Computed values

Fe1 Ge4 S2 Te3 (space group Cm) | PBEsol | mean bond length between the Fe site and its 6 nearest neighbours: 2.618 Å
Al3 As4 Ga3 P2 (space group P3m1) | GFN1-xTB (tight binding) | single-crystal elastic constant C44: 25.67 GPa | Poisson's ratio from the Hill-averaged bulk and shear moduli: 0.275 | empirically predicted hardness H_V: 4.882 GPa | polycrystalline longitudinal sound velocity: 5.100 km/s | polycrystalline shear wave velocity: 2.841 km/s | Debye temperature derived from elastic moduli: 333.6 K
Fe2 Ti1 Zn1 (space group P4/mmm) | r²SCAN (remark: doubtful) | volume: 13 A^3/atom
Al4 Ni2 Ta1 Ti1 (space group Pmm2) | PBEsol | Debye temperature derived from elastic moduli: 378.8 K
Ba1 O8 S2 Sr1 (space group P-3m1) | HSE06 | formation energy per atom: -2.4 eV/atom
CoCu (space group P3m1), at 2 GPa | PBEsol | net spin moment: 0.8 μ_B/atom
TiSn3O8 (space group Immm), +2% biaxial strain in the (001) plane, other dimensions held | HSE06 | calculated band gap E_g: 3.4 eV
α-quartz GeO2, -3% [0001] uniaxial strain | MGGAC | electron band mass: 0.42 mₑ